* CsF₂, (001) surface slab, about 11 Å thick, with chlorine in place of the outermost fluorine: r²SCAN (remark: doubtful: the average over energy may be far from the value at the Fermi level itself, and can even change the other way) density of states within about 0.2 eV of the Fermi energy 1.707 states/eV per atom
* ZnSe (Pmmn): SCAN+rVV10 calculated direct gap E_g,dir 1.640 eV; vs lab value: ZnSe (cubic, F-43m): band gap 2.8 eV